Computed values

According to DFT (PBEsol), MgBe₂Se₃ [Cc] has an average high-frequency dielectric constant of 5.753 and a mean long-wavelength refractive index of 2.399. According to SCAN+rVV10, In substituting for Bi (In_{Bi}) in PtPb₃Bi [P4₂/mnm] (1 out of 8) has an electronic density of states near the Fermi level (within about 0.4 eV) of 0.407 states/eV per atom. According to rev-vdW-DF2, a neutral vacant As site (Va_{As}) in BaNbAs [P4/nmm] (48 atoms per supercell, pure elements as reference) (remark: doubtful: it includes the strain energy of another functional's geometry) has a ΔEf of 4.27 eV. According to PBEsol+DMFT, the (0001) surface of MnPt3Sb8 [R-3] (7.4 Å film) (remark: not the ground state) has a maximum dynamically screened moment of a d shell in the paramagnetic state of 2.477 μB and a largest equal-time local magnetic moment of any d shell of 2.892 μB. At the DFT (PBEsol) level, the (001) surface of IrAg2Zn8 [Immm] (11.4 Å film) shows a surface energy γ of 1.12 J m-2. According to r2SCAN meta-GGA, Mg substituting for In (Mg_{In}) (next to 1 Al, 5 In and 8 Pd) in Pd₄In₃Al [P4/mmm] (1 out of 12) has a lattice parameter along the a axis of 3.142 Å, a c lattice constant of 13.40 Å, an average distance from the dopant site to its 14 nearest neighbors of 2.988 Å and a volume change per atom of -0.607 %. According to HSE12s, the (100) surface plane of SrCu₂As₂ [P4/nmm] (4.2 Å thick layer) (remark: doubtful) has a WF of 4.01 eV. At the MACE-MPA-0 (machine-learned potential) level, Ba2Sr6Ca [C2/m] (remark: without LO-TO splitting) shows a highest-frequency Γ mode without LO–TO splitting of 107 1/cm. At the r²SCAN+rVV10 level, Se substituting for C (Se_{C}) in antifluorite dimagnesium carbide (1 out of 16) shows a substitutional energy of -0.05 eV. According to DFT (PBEsol), the (001) surface plane of dibarium silicide [Pnma] (10.0 Å thick layer) has a surface energy γ of 0.47 J m-2. According to r2SCAN meta-GGA, Sr substituting for Zr (Sr_{Zr}) (8-fold site) in Zr₃GeO₈ [I-42m] (1 out of 6) has a net spin magnetization integrated over the cell of 2 μB and a largest on-site spin moment of 0.352 μB. According to HSE06 hybrid DFT, Al substituting for Zn (Al_{Zn}) (site 3 of 6) in Zn₆SeTe₅ [Cm] (1 out of 18) has a computed maximum bandgap in the neighbourhood of the Fermi energy of 1.806 eV and a computed HOMO-LUMO gap of 0.000 eV. According to HSE06 hybrid DFT, AlB₄N₅ [I-4] has a computed maximum bandgap in the neighbourhood of the Fermi energy of 5.305 eV and a computed HOMO-LUMO gap of 5.305 eV. At the r²SCAN+D4+SOC level, a neutral Al vacancy (site 5 of 5) in Ag3Al5 [P1] (32-atom cell) shows an electronic density of states near the Fermi level (within about 0.4 eV) of 0.314 states/eV per atom. At the DFT (PBEsol) level, YRhAu2 [I-4m2] shows a lowest zone-center optical phonon frequency (negative if imaginary) of 97.28 1/cm. At the r2SCAN meta-GGA level, a slab cut parallel to the (100) plane of dititanium carbide (~10 Å thick, outermost Ti replaced by Cr) shows a computed band gap of 0.00 eV.